amorphous SiO2 with 4.1 OH per nm², reaction O-H* + CoCp(CO)2 → O-Co(CO)2* + CpH (CoCp(CO)2 = dicarbonyl(cyclopentadienyl)cobalt) at a full inhibitor layer of (dimethylamino)trimethylsilane (bound by SiMe3(NMe2) + H* → SiC3H9* + C2H7N; 2.8 per nm²), less one molecule per cell,, 1.45 nm² cell by rev-vdW-DF2//r2SCAN+rVV10 (remark: not checked against measurements; one patch of a glass that a learned potential made; the slab has a lower form) → TS energy relative to separated reactants 1.62 eV, transition-state energy relative to the adsorbed state 2.21 eV, increase in TS energy caused by the inhibitor, relative to the uninhibited surface, each at its best site 0.47 eV, energy change of reaction from isolated reactants to adsorbed products 0.83 eV, reaction energy between isolated reactants and isolated products 1.76 eV